Task: estimate the MS2 result for zinc-blende AlAs (space group F-43m) (+1.5% shear strain between [001] and [110]).
Answer: calculated electronic band gap 1.7 eV
In the lab, unstrained AlAs (F-43m) shows a band gap of 2.17 eV (300 K).

Task: estimate the DD-r2SCANH result for ordered In0.5Al0.5N (space group P3m1) (uniaxial strain ∥ [1-100]: -1.6%).
Answer: calculated electronic band gap 2.3 eV
When In0.5Al0.5N (alloy, wurtzite, P63mc) is measured, the optical gap is 2.56 eV (film, sputtered on sapphire, degenerate n-type 10^20-10^21 cm-3, Burstein-Moss shifted).

Task: estimate the HISS+SOC result for Mg2Cd3HgS6 (space group P3m1).
Answer: calculated electronic band gap 2.3 eV

Task: estimate the SG4 result for ordered Ga0.5Al0.5N (space group P4/nmm) (at a pressure of 2.5 GPa).
Answer: calculated electronic band gap 2.1 eV

Q: What does HSE06 give for Ti3Au2Ga (space group P4/mmm) (in the Ti3Pt2Ga lattice)?
A: The calculated electronic band gap is 0.0 eV.

Q: What does HSE06 give for LiCuS (space group P6_3/mmc)?
A: The calculated electronic band gap is 2.0 eV.
When LiCuS (phase not stated) is measured, the optical gap is 2.0 eV (indirect transition assumed, sputtered film, optical transmission and reflection).

Task: estimate the r²SCAN result for ordered Sn0.4Si0.6 (space group R-3m) (remark: doubtful: the gap is so narrow that the bands may be crossed or inverted).
Answer: calculated electronic band gap 0.1 eV

Task: estimate the LDA result for Hf3RuIn2 (space group P4/mmm).
Answer: calculated electronic band gap 0.0 eV

Task: estimate the rSCAN result for AgTlSTe (space group I2_12_12_1).
Answer: calculated electronic band gap 0.0 eV

Q: What does B1WC give for ordered Cd0.125Hg0.375Zn0.5Se (space group P3m1) (in the CdHg3Zn4S8 lattice)?
A: The calculated electronic band gap is 0.9 eV.

Q: What does DD-RSH-CAM+SOC give for HfO2 (space group Pmn2_1)?
A: The calculated electronic band gap is 6.6 eV.
Experiment gives HfO2 (phase not stated) a band gap of 5.8 eV (approximate).

Task: estimate the HSEsol result for YNiB2 (space group Amm2) (+2.25% [100] uniaxial strain, lateral dimensions fixed).
Answer: calculated electronic band gap 0.0 eV

Q: What does r²SCAN give for Cs2MgPbS4 (space group I-42m)?
A: The calculated electronic band gap is 1.8 eV.

Task: estimate the HISS+SOC result for In2GaAlP4 (space group I-4).
Answer: calculated electronic band gap 2.6 eV
In the lab, Al0.25Ga0.25In0.5P (alloy, F-43m) shows a band gap of 2.25 eV (disordered alloy, at direct-indirect crossover composition).

Task: estimate the AM05 result for GaB2N2P (space group I-4m2).
Answer: calculated electronic band gap 0.9 eV

Q: What does MS-PBEl give for HfTa2MoO6 (space group R3)?
A: The calculated electronic band gap is 0.0 eV.